Ca1 Ge1 Mn2 N4 (Cmcm, orthorhombic) by r2SCAN meta-GGA => maximum local moment m$_{max}$ 3.26 Bohr magnetons, spontaneous magnetization 0.00 T, E(lowest non-FM order) − E(FM) -150 meV per magnetic atom
NiVO(AsO4) (Pnma) by r2SCAN+U => formation energy -1.8 eV per atom
AgGaSn2Bi4 (Cm) by r2SCAN+rVV10 => volume per atom 31 Å³ per atom
Ti$_{3}$W$_{4}$C$_{5}$ (titanium tungsten carbide) (R$\bar{3}$m, rhombohedral) by r2SCAN meta-GGA => net magnetization 0.0 μ_B/atom
U3N5 (C2/c) by r2SCAN meta-GGA => volume per atom 14 Å³ per atom
In1 Mn2 O10 Si2 Sm1 (C2, monoclinic) by HSE06 hybrid DFT (remark: 4f levels left out) => theoretical lowest direct bandgap 3.61 eV, theoretical E$_{g}$^SOC 3.51 eV
CrBO3 (R-3c) by r2SCAN+U => formation energy -2.5 eV per atom
Mn$_{4}$Fe$_{3}$Sb$_{3}$ (manganese iron antimonide) (P$\bar{3}$m1, trigonal) by r2SCAN+rVV10 => volume per atom 17 Å³ per atom
F1 Sb1 Sr2 (Cmcm, orthorhombic) by r2SCAN meta-GGA => mass density 4.54 g/cm^3, ΔE vs. competing phases 0 meV per atom, cohesion energy 4.15 eV per atom
NaGaSe$_{2}$ (sodium gallium selenide) (I4/mcm, tetragonal) by r2SCAN+rVV10 => mass density 4.60 g/cm^3, ΔE vs. competing phases 10 meV per atom, cohesion energy 3.39 eV per atom
Ca5CAs2 (Cmcm) by r2SCAN meta-GGA (remark: the magnetic order is undecided) => maximum local moment m$_{max}$ 0.06 Bohr magnetons, spontaneous magnetization 0.01 T, absolute DOS spin polarization at E$_{F}$ 8 %
CsLiMgH$_{4}$ (cesium lithium magnesium hydride) (P2$_{1}$, monoclinic) by r2SCAN meta-GGA => volume per atom 16 Å³ per atom
Fe$_{3}$Co intermetallic (P4/mmm, tetragonal) by r2SCAN meta-GGA => mass density 8.21 g/cm^3, ΔE vs. competing phases 5 meV per atom, cohesion energy 4.81 eV per atom, electronic density of states at the Fermi level N(E$_{F}$) 0.31 per eV per atom
Fe$_{4}$Pd intermetallic (I4/mmm, tetragonal) by r2SCAN meta-GGA => incompressibility 177 GPa
Ti$_{2}$Mo$_{2}$C$_{3}$ (titanium molybdenum carbide) (C2/m, monoclinic) by r2SCAN meta-GGA => incompressibility 238 GPa
Mo$_{2}$Mn$_{3}$Ge (molybdenum manganese germanide) (P6$_{3}$/mmc, hexagonal) by r2SCAN meta-GGA => formation energy 0.0 eV per atom
Al2 F11 H1 K2 Mg2 O1 (P2$_{1}$2$_{1}$2$_{1}$, orthorhombic) by r2SCAN meta-GGA => mass density 2.66 g/cm^3, ΔE vs. competing phases 26 meV per atom, cohesion energy 4.89 eV per atom
SrF$_{2}$ (strontium fluoride) (P4/nmm, tetragonal), (102) surface by r2SCAN meta-GGA => surface energy γ 0.6 J m⁻²; vs observed: SrF2 (fluorite, Fm-3m): surface energy = 0.26 J/m² (controlled cleavage)
Co1 P4 Si2 (C2, monoclinic) by r2SCAN meta-GGA => mass density 3.35 g/cm^3, ΔE vs. competing phases 201 meV per atom, cohesion energy 4.10 eV per atom, electronic density of states at the Fermi level N(E$_{F}$) 0.02 per eV per atom
Cd3InCr8AsS15 (Pm) by r2SCAN meta-GGA => net magnetization 0.9 μ_B/atom
Ni2Sb2Se5 (P3m1) by r2SCAN+rVV10 => formation energy -0.3 eV per atom
LaCoB$_{4}$ (lanthanum cobalt boride) (Pbam, orthorhombic) by r2SCAN meta-GGA => incompressibility 173 GPa
Cl4 F5 Rb1 (I4/m, tetragonal) by r2SCAN meta-GGA => formation energy -1.0 eV per atom
Ti$_{4}$RuGe (titanium ruthenium germanide) (P2$_{1}$/m, monoclinic) by r2SCAN meta-GGA => formation energy -0.6 eV per atom